Formula & Symmetry & Functional & Result \\
\hline
triclinic Y$_2$GeO$_4$(CO$_3$) & P$\bar{1}$ & r2SCAN meta-GGA & nearest-neighbour bond length d(C–O) 1.28 Å; nearest-neighbour bond length d(Ge–O) 1.73 Å; nearest-neighbour bond length d(Y–O) 2.22 Å \\
trigonal RbMgRhCl$_6$ & P312 & r2SCAN+rVV10 & nearest-neighbour bond length d(Rh–Cl) 2.35 Å; nearest-neighbour bond length d(Mg–Cl) 2.49 Å; nearest-neighbour bond length d(Rb–Cl) 3.23 Å \\
cubic Hf$_6$Ir$_7$Al$_{16}$ & Fm$\bar{3}$m & r2SCAN meta-GGA & nearest-neighbour bond length d(Ir–Al) 2.50 Å; nearest-neighbour bond length d(Hf–Al) 2.83 Å \\
MgIr3In2 & P4/mmm & r2SCAN meta-GGA & nearest-neighbour bond length d(Mg–Ir) 2.72 Å; nearest-neighbour bond length d(Ir–In) 2.75 Å \\
triclinic PdTeSe$_3$ & P$\bar{1}$ & r2SCAN+rVV10 & distance between nearest selenium atoms 2.37 Å; nearest-neighbour bond length d(Pd–Se) 2.44 Å; nearest-neighbour bond length d(Te–Se) 2.58 Å \\
LaBiSe3 & P21/m & r2SCAN+rVV10 & nearest-neighbour bond length d(Bi–Se) 2.86 Å; nearest-neighbour bond length d(La–Se) 2.98 Å \\
monoclinic K$_3$YTh$_2$S$_6$ & C2/m & r2SCAN+rVV10 & nearest-neighbour bond length d(Y–S) 2.80 Å; nearest-neighbour bond length d(Th–S) 2.84 Å; nearest-neighbour bond length d(K–S) 3.14 Å \\
Rb2KGaAs2 & Ibam & r2SCAN+rVV10 & nearest-neighbour bond length d(Ga–As) 2.55 Å; nearest-neighbour bond length d(K–As) 3.26 Å; nearest-neighbour bond length d(Rb–As) 3.37 Å \\
monoclinic Rb$_3$Ce$_2$HgS$_6$ & C2/m & r2SCAN+rVV10 & nearest-neighbour bond length d(Hg–S) 2.49 Å; nearest-neighbour bond length d(Ce–S) 2.73 Å; nearest-neighbour bond length d(Rb–S) 3.24 Å \\
orthorhombic MnIr$_3$ & Pmmn & r2SCAN meta-GGA & nearest-neighbour bond length d(Mn–Ir) 2.67 Å \\
tetragonal CeCo₄B₄ & P4₂/nmc & r2SCAN meta-GGA & distance between nearest boron atoms 1.75 Å; nearest-neighbour bond length d(Co–B) 2.07 Å; nearest-neighbour bond length d(Ce–Co) 2.84 Å \\
cubic ScIrPtSn & F$\bar{4}$3m & r2SCAN meta-GGA & nearest-neighbour bond length d(Ir–Sn) 2.82 Å; nearest-neighbour bond length d(Sc–Ir) 2.82 Å; nearest-neighbour bond length d(Sc–Pt) 2.82 Å \\
triclinic C$_9$H$_{11}$N$_3$O$_2$S & P$\bar{1}$ & r2SCAN+rVV10 & nearest-neighbour bond length d(H–O) 0.97 Å; nearest-neighbour bond length d(H–N) 1.01 Å; nearest-neighbour bond length d(C–H) 1.08 Å; nearest-neighbour bond length d(C–N) 1.29 Å; nearest-neighbour bond length d(C–O) 1.36 Å; distance between nearest carbon atoms 1.39 Å \\
hexagonal Y$_5$AuSn$_3$ & P6$_3$/mcm & r2SCAN meta-GGA & nearest-neighbour bond length d(Y–Au) 2.94 Å; nearest-neighbour bond length d(Y–Sn) 3.15 Å \\
tetragonal Ba$_2$Pd$_4$SnBi$_3$ & P$\bar{4}$m2 & r2SCAN+rVV10 & nearest-neighbour bond length d(Pd–Bi) 2.76 Å; nearest-neighbour bond length d(Pd–Sn) 2.76 Å; nearest-neighbour bond length d(Ba–Pd) 3.60 Å \\
monoclinic K$_3$AmF$_7$ & Cm & r2SCAN meta-GGA & nearest-neighbour bond length d(Am–F) 2.18 Å; nearest-neighbour bond length d(K–F) 2.58 Å \\
monoclinic La$_4$Mg$_3$Ir$_2$ & P2/m & r2SCAN meta-GGA & nearest-neighbour bond length d(La–Ir) 2.80 Å; nearest-neighbour bond length d(Mg–Ir) 3.00 Å \\
trigonal Ce$_2$H$_2$ICl$_3$ & P3m1 & r2SCAN+rVV10 & nearest-neighbour bond length d(Ce–H) 2.32 Å; nearest-neighbour bond length d(Ce–Cl) 2.89 Å; nearest-neighbour bond length d(H–I) 3.18 Å \\
Ti2Ir6B & P4/mmm & r2SCAN meta-GGA & nearest-neighbour bond length d(Ir–B) 2.00 Å; nearest-neighbour bond length d(Ti–Ir) 2.70 Å \\
orthorhombic YCuSnS₃ & Cmcm & r2SCAN meta-GGA & nearest-neighbour bond length d(Cu–S) 2.31 Å; nearest-neighbour bond length d(Y–S) 2.74 Å; nearest-neighbour bond length d(Sn–S) 2.98 Å \\
cubic Fr$_2$NaAcBr$_6$ & Fm$\bar{3}$m & r2SCAN+rVV10 & nearest-neighbour bond length d(Na–Br) 2.84 Å; nearest-neighbour bond length d(Ac–Br) 2.99 Å; nearest-neighbour bond length d(Fr–Br) 4.12 Å \\
tetragonal BaNiCuAs$_2$ & I$\bar{4}$m2 & r2SCAN meta-GGA & nearest-neighbour bond length d(Cu–As) 2.39 Å; nearest-neighbour bond length d(Ni–As) 2.39 Å; nearest-neighbour bond length d(Ba–As) 3.43 Å \\
cubic Sc$_2$RuAl & Fm$\bar{3}$m & r2SCAN meta-GGA & nearest-neighbour bond length d(Sc–Al) 2.84 Å; nearest-neighbour bond length d(Sc–Ru) 2.84 Å \\
tetragonal Rb$_5$Au$_2$Te & I4/mcm & r2SCAN meta-GGA & distance between nearest gold atoms 2.83 Å; nearest-neighbour bond length d(Rb–Au) 3.57 Å; nearest-neighbour bond length d(Rb–Te) 3.79 Å \\